Simulation summary

[ωB97M-V//PBE0-D3(BJ)] gas-phase reaction AlBrI2 → AlI2 + Br (remark: not checked against measurements): reaction enthalpy at 298 K = 395.3 kJ mol⁻¹
[PBE0-D3(BJ)//ωB97X-D3(BJ)] the gas-phase addition OsO4 + SiH4 → OsO2(SiH3O)(OH) (remark: not checked against measurements): enthalpy of reaction at 298 K = -192.9 kJ mol⁻¹
[PBE0-D3(BJ)] gas-phase reaction SiMe3(NMe2) + HF → SiMe3F + HNMe2 (remark: not checked against measurements): reaction enthalpy at 298 K = -90.4 kJ mol⁻¹, ΔS(298 K, 1 bar) for the reaction = 19 J/(mol K)
[CCSD(T)//ωB97X-D3(BJ)] the gas-phase reaction MoCl5 + Si(OCH3)(OSiH3)3 → Mo(CH3O)Cl4 + SiCl(OSiH3)3, second reactant: a molecular model of a methoxy group; surface modeled: silica (remark: not checked against measurements): enthalpy of reaction at 298 K = -23.4 kJ mol⁻¹
[RPBE//PBE0-D3(BJ)] the gas-phase reaction Rh2Cl2(CO)4 → Rh2Cl2(CO)3 + CO (remark: not checked against measurements): reaction enthalpy at 298 K = 199.4 kJ mol⁻¹
[r2SCAN-D4//ωB97X-D3(BJ)] the gas-phase addition MoOCl3 + SiH4 → Mo(SiH3)(OH)Cl3 (remark: not checked against measurements): enthalpy of reaction at 298 K = 60.0 kJ mol⁻¹
[ωB97M-V//PBE0-D3(BJ)] gas-phase reaction Co(Me-amd)2 → Co(Me-amd)(CH3) + CH3NCNCH3, Me-amd: N,N'-dimethylacetamidinate (remark: not checked against measurements; a ground state's spin is unsure): reaction enthalpy at 298 K = 234.3 kJ mol⁻¹
[ωB97M(2)//PBE0-D3(BJ)] the gas-phase reaction Bi(OiPr)3 → BiH(OiPr)2 + Me2CO (remark: not checked against measurements): reaction enthalpy at 298 K = 100.2 kJ mol⁻¹
[ωB97M-V//ωB97X-D3(BJ)] gas-phase abstraction Si(CH3)3(N(CH3)2) + H → Si(CH2)(CH3)2(N(CH3)2) + H2: enthalpy of reaction at 298 K = -7.5 kJ mol⁻¹, reaction free energy ΔG at 100 °C and 1 bar = -16.2 kJ mol⁻¹, reaction free energy ΔG at 200 °C and 1 bar = -18.6 kJ mol⁻¹, reaction free energy ΔG at 300 °C and 1 bar = -21.0 kJ mol⁻¹, reaction free energy ΔG at 400 °C and 1 bar = -23.4 kJ mol⁻¹
[PBE0-D3(BJ)] gas-phase reaction Ta(NEt)(OiPr)3 → Ta(NEt)(OH)(OiPr)2 + propene (remark: not checked against measurements): reaction enthalpy at 298 K = 81.5 kJ mol⁻¹, ΔS(298 K, 1 bar) for the reaction = 187 J/(mol K)
[rev-vdW-DF2//PBE0-D3(BJ)] gas-phase reaction Ru(CO)4 → Ru(CO)3 + CO (remark: not checked against measurements): reaction enthalpy at 298 K = 180.9 kJ mol⁻¹
[PBE0-D3(BJ)//ωB97X-D3(BJ)] gas-phase ligand-exchange reaction SiHCl3 + SiH2I2 → SiCl3I + SiH3I (remark: not checked against measurements): enthalpy of reaction at 298 K = 8.7 kJ mol⁻¹
[PBE0-D3(BJ)] gas-phase reaction Ca(NEt2)2 → CaH(NEt2) + EtN=CHMe (remark: not checked against measurements): reaction enthalpy at 298 K = 167.4 kJ mol⁻¹, ΔS(298 K, 1 bar) for the reaction = 194 J/(mol K)
[PW6B95-D3(BJ)//ωB97X-D3(BJ)] the gas-phase ligand exchange WF6 + Zn(C2H5)2 → W(C2H5)F5 + Zn(C2H5)F (remark: not checked against measurements): enthalpy of reaction at 298 K = 33.6 kJ mol⁻¹
[PW6B95-D3(BJ)//ωB97X-D3(BJ)] gas-phase protolysis Mo(CH2CHCH2)Cp(CO)2 + HCl → MoCpCl(CO)2 + CH3CHCH2 (remark: the same calculation in ωB97M-V missed its lab check on transition metals' reaction enthalpies): enthalpy of reaction at 298 K = 17.5 kJ mol⁻¹
[r2SCAN-D4//PBE0-D3(BJ)] gas-phase reaction Mo(NtBu)2(OtBu)2 → Mo(NtBu)2(OH)(OtBu) + Me2C=CH2 (remark: not checked against measurements): reaction enthalpy at 298 K = 77.9 kJ mol⁻¹